First-principles data

When SrMgZnSi2 in I-4m2 is calculated with r²SCAN, the bulk modulus K is 62 GPa.

When Ti5V in Amm2 is calculated with r²SCAN, the bulk modulus K is 107 GPa.

We ran r²SCAN on Sc4CS3 in I4/mmm and found that its bulk modulus K is 111 GPa.

We ran r²SCAN on La2Rh7 in R-3m and found that its bulk modulus K is 165 GPa.

We ran r²SCAN on BaTi(AsO4)2 in P-3 and found that its bulk modulus K is 44 GPa.

We ran r²SCAN on Pt6Zn2B in Fm-3m and found that its bulk modulus K is 224 GPa.

When Mg13Ag3 in P-6m2 is calculated with r²SCAN, the bulk modulus K is 49 GPa.

We ran r2SCAN+rVV10 on Pr10C4Br15 in P-1 and found that its bulk modulus K is 29 GPa.

We ran r²SCAN on CaMgCu2 in R-3m and found that its bulk modulus K is 44 GPa.

We ran r²SCAN on Sr2GaZrS5 in Cmc21 and found that its bulk modulus K is 52 GPa.

Experiment gives CaF2 (Pnma) a bulk modulus of 74 GPa (α-PbCl2 type, high-pressure phase, extrapolated to zero pressure). We ran r²SCAN on CaF2 in Pnma and found that its bulk modulus K is 85 GPa.

When Mg2TeSe in R3m is calculated with r2SCAN+rVV10, the bulk modulus K is 44 GPa.